DFT results

PuH2CP2O6 in C2/m, #12 was studied in r²SCAN+U, where its formation energy equals -2.12 eV per atom.

Within DFT-r2SCAN, ScTi4Se8 in C2, #5 is found to have a formation energy of -1.45 eV per atom.

Within DFT-r2SCAN, Zr2Ir2BiAs in Pm is found to have a formation energy of -0.90 eV per atom.

UHSeI in R3m was studied in r²SCAN+rVV10, where its formation energy equals -1.10 eV per atom.